Simulation summary

compound, theory, remark, log10 k_des (s⁻¹) at 200 °C, log10 k_des (s⁻¹) at 300 °C, log10 k_des (s⁻¹) at 400 °C
CH₃CCH adsorbed on θ-CuAl₂(101) (Al/Cu-terminated), detailed balance with unit sticking on r2SCAN+rVV10//rev-vdW-DF2, the same calculation in rev-vdW-DF2 missed its lab check on binding energies, -4.7, -0.9, 1.8
Pt(PF₃)₄ on the (111) surface of platinum, detailed balance with unit sticking on optB88-vdW//rev-vdW-DF2, the same calculation in rev-vdW-DF2 missed its lab check on binding energies, 9.5, 10.8, 11.6
cyclo[CH₂CH₂CH₂CH₂CH₂] adsorbed on Al/Cu-terminated η2-CuAl(001) (axes b < c < a), detailed balance with unit sticking on r2SCAN+rVV10//rev-vdW-DF2, the same calculation in rev-vdW-DF2 missed its lab check on binding energies, 11.4, 12.0, 12.5
CH₃OH* on Si-terminated HfSi(210) (cell axes b < c < a), detailed balance with unit sticking on optB88-vdW//rev-vdW-DF2, the same calculation in rev-vdW-DF2 missed its lab check on binding energies, 4.1, 6.1, 7.5
adsorbed AlCl₂F on Al-terminated NiAl(100), detailed balance with unit sticking on optB88-vdW//rev-vdW-DF2, the same calculation in rev-vdW-DF2 missed its lab check on binding energies, -12.3, -7.3, -3.7
CH₂CO on the (100) surface of rhodium, detailed balance with unit sticking on r2SCAN+rVV10//rev-vdW-DF2, the same calculation in rev-vdW-DF2 missed its lab check on binding energies, -9.1, -4.4, -1.1
AlH3(N(CH3)3) adsorbed on Al-terminated D023-ZrAl3(110), detailed balance with unit sticking on optB88-vdW//rev-vdW-DF2, "the same calculation in rev-vdW-DF2 missed its lab check on binding energies; some starts fell apart, so it may be short-lived", 0.4, 3.3, 5.4
cyclo[C(CH₃)(SiH₃)CHCHCHCH] adsorbed on Si-terminated ZrSi₂(021) (axes c < a < b), detailed balance with unit sticking on rev-vdW-DF2, this method missed its lab check on binding energies, 5.2, 7.7, 9.5
Al(CH3CH(CH2)CH3)2Cl adsorbed on Al/Ru-terminated RuAl(110), detailed balance with unit sticking on optB88-vdW//rev-vdW-DF2, the same calculation in rev-vdW-DF2 missed its lab check on binding energies, -7.9, -3.1, 0.3
"HfN(100) slab, Hf/N-terminated, with adsorbed atomic F", detailed balance with unit sticking on r2SCAN+rVV10//rev-vdW-DF2, the same calculation in rev-vdW-DF2 missed its lab check on binding energies, -53.1, -41.3, -33.1
cyclo-CH₂CH₂CH₂CH₂CH₂CH₂CH₂CH₂ adsorbed on Ir(100), detailed balance with unit sticking on r2SCAN+rVV10//rev-vdW-DF2, the same calculation in rev-vdW-DF2 missed its lab check on binding energies, 4.6, 6.6, 8.0
SiH₃OCH(CH₃)₂ on the Si/Ti-terminated C54 TiSi₂(131) surface (a < b < c setting), detailed balance with unit sticking on RPBE//rev-vdW-DF2, "the same calculation in rev-vdW-DF2 missed its lab check on binding energies; some starts fell apart, so it may be short-lived", 11.0, 12.2, 13.1
adsorbed AlF₃ on Al-terminated Ni₂Al₃(101̄1), detailed balance with unit sticking on r2SCAN+rVV10//rev-vdW-DF2, the same calculation in rev-vdW-DF2 missed its lab check on binding energies, -12.8, -7.7, -4.1